Calculated properties

Formula & Symmetry & Case & Functional & Theoretical bandgap energy [eV] & experiment \\
\hline
Al2GaTe3 & C2/m & - & r²SCANh & 2.20 & - \\
PbS (lead(II) sulfide) & P63mc & under biaxial strain of -2% in the (0001) plane & r²SCAN0 & 1.87 & unstrained PbS (Fm-3m): band gap = 0.41 eV (direct) \\
ScTe (scandium monotelluride) & P63/mmc & +1.5% biaxial strain in (10-10), no Poisson relaxation & rSCAN & 0.00 & - \\
W2Sn3Se10 & C2/m & - & hybrid DFT (HSE06) & 0.00 & - \\